[r2SCAN with semicore states] melt-quenched amorphous InGaZnO₄ (quench rate 270 K/ps), O atom (bonded to 2 In and 1 Ga at 1.88 to 2.24 Å), defect-free, quenched sample 1 (remark: such values missed their lab check; a learned potential made the glass; the sign means little, as η is near 1): C_Q (e²qQ/h) of ¹⁷O = -2.82 MHz
[HSE06 on r2SCAN geometries] amorphous indium gallium zinc oxide with an atomic ratio of In:Ga:Zn = 5:1:6, O atom (bonded to 2 In and 2 Zn; 2.82 Å from the defect) at an O vacancy holding one H (charge +1; as H on metal; the missing O was bonded to 1 In, 1 Ga and 2 Zn; nearest metals Ga at 1.8 Å, Zn at 2.0 Å, In at 2.1 Å, Zn at 2.7 Å and Zn at 3.0 Å) (remark: such values missed their lab check; a learned potential made the glass): C_Q (e²qQ/h) of ¹⁷O = 2.72 MHz
[r2SCAN] amorphous indium-gallium oxide (1:2 In:Ga), O atom (bonded to 1 In and 2 Ga; 2.75 Å from the defect) at an O vacancy holding one H (charge +1; as H on metal; the missing O was bonded to 2 In and 1 Ga; nearest metals Ga at 1.9 Å, In at 2.2 Å, In at 2.4 Å, Ga at 3.0 Å and Ga at 3.4 Å) (remark: such values missed their lab check; a learned potential made the glass): C_Q (e²qQ/h) of ¹⁷O = 6.33 MHz, η (EFG) = 0.46
[r2SCAN] amorphous In-Ga-Zn oxide (In:Ga:Zn = 2:1:1), O atom (bonded to 2 In, 1 Ga and 1 Zn; 3.41 Å from the defect) at an O vacancy (charge 0; the missing O was bonded to 1 In, 1 Ga and 2 Zn; nearest metals In at 1.5 Å, Ga at 1.8 Å, Zn at 1.8 Å, Zn at 2.8 Å and Ga at 3.7 Å) (remark: such values missed their lab check; a learned potential made the glass): C_Q (e²qQ/h) of ¹⁷O = -2.67 MHz, η (EFG) = 0.81
[HSE06 on r2SCAN geometries] amorphous In-Zn oxide (In:Zn = 1:5), O atom (bonded to 2 In and 2 Zn; 3.66 Å from the defect) at interstitial H (charge -1; as a hydroxyl; nearest metals Zn at 2.4 Å, Zn at 2.5 Å, In at 2.6 Å, Zn at 2.7 Å and In at 2.9 Å) (remark: such values missed their lab check; a learned potential made the glass; it may ionize in a larger cell; metals trap two of the electrons, and in HSE06 such forms are almost never as stable as charge +1): C_Q (e²qQ/h) of ¹⁷O = 2.69 MHz
[r2SCAN] amorphous indium-zinc oxide (5:1 In:Zn), O atom (bonded to 4 In; 3.25 Å from the defect) at an O vacancy (charge 0; the missing O was bonded to 4 In; nearest metals In at 1.8 Å, In at 2.0 Å, In at 2.8 Å, In at 2.8 Å and In at 3.7 Å) (remark: such values missed their lab check; a learned potential made the glass; the structure isn't a minimum in HSE06; it may ionize in a larger cell; includes a lasting rearrangement of the glass): C_Q (e²qQ/h) of ¹⁷O = 1.71 MHz, η (EFG) = 0.74
[HSE06 on r2SCAN geometries] amorphous indium gallium zinc oxide with an atomic ratio of In:Ga:Zn = 2:3:1, O atom (bonded to 1 In and 2 Ga at 1.86 to 2.21 Å), defect-free, quenched sample 1 (remark: such values missed their lab check; a learned potential made the glass): C_Q (e²qQ/h) of ¹⁷O = 5.31 MHz
[LAK on r2SCAN geometries] amorphous gallium-zinc oxide (1:2 Ga:Zn), O atom (bonded to 3 Zn; to 4 Zn without the defect; 2.11 Å from the defect) at interstitial H (charge -1; as H on metal; nearest metals Ga at 1.5 Å, Zn at 2.2 Å, Zn at 2.3 Å, Zn at 2.9 Å and Zn at 3.4 Å) (remark: such values missed their lab check; a learned potential made the glass; usually not the lowest form at this charge): C_Q (e²qQ/h) of ¹⁷O = 3.82 MHz